{"formula": "realgar (As4S4)", "case": "Sn_As defect", "xc": "the study of a defect (r2SCAN+rVV10, against HSE06's band edges)", "defect's formation energy in mid-gap, under the growth that favours it [eV]": 1.06}
{"formula": "orthorhombic BaTa6O16", "sg": "Amm2", "case": "vanadium atom occupying a tantalum lattice site", "xc": "the study of a defect (r2SCAN, against HSE06's band edges)", "defect's formation energy in mid-gap, under the growth that favours it [eV]": 1.24}